Simulation summary

- 4H-silicon carbide, Zn_{Si} center, polytype 4H, h site of the Si sublattice, defect charge -1, spin moment 1 μ_B: PBEsol (remark: its small supercell probably lowers the symmetry; rough, as its electronic state depends on the k-points; sensitive to a small gap between the defect's levels) on-site force constant of Zn along the softest direction 8.9 eV/Å², middle eigenvalue of the on-site force-constant matrix of Zn 12.6 eV/Å², Zn self-force constant along the stiffest principal axis 13.4 eV/Å²